Formula	Symmetry	System	Functional	Result	experimental value
WSi	P-6m2, hexagonal	-	PBEsol	ρ 11.99 g/cm3; average nearest-neighbor distance ⟨dNN⟩ 2.510 Å; unit cell dimension a 3.109 Å; c-axis lattice parameter 3.508 Å; average Si-site bond length (6 nearest neighbors) 2.510 Å	-
Na4Cl3F	Pm-3m, cubic	-	PBEsol	ρ 2.243 g/cm3; average nearest-neighbor distance ⟨dNN⟩ 2.719 Å; unit cell dimension a 5.439 Å; average distance between Cl and its 6 nearest neighbours 2.719 Å; average distance between F and its 6 nearest neighbours 2.719 Å	-
purple plague (AuAl2)	-	(110) plane strained biaxially by +0.8%	PBEsol	ρ 7.651 g/cm3; average nearest-neighbor distance ⟨dNN⟩ 2.602 Å; minimum first-shell distance around Au 2.602 Å; d_max from Au to its first coordination shell 2.610 Å; lattice strain perpendicular to the (110) planes -0.892 %	unstrained AuAl2 (C1, Fm-3m): density = 7.5 g/cm³
cristobalite-type boron arsenate	-	-	PBEsol	ρ 3.579 g/cm3; average nearest-neighbor distance ⟨dNN⟩ 1.513 Å; unit cell dimension a 4.518 Å; c-axis lattice parameter 6.807 Å; average As-site bond length (4 nearest neighbors) 1.714 Å	density = 3.64 g/cm³ (tetragonal, 298 K), a = 4.458, c = 6.796 Å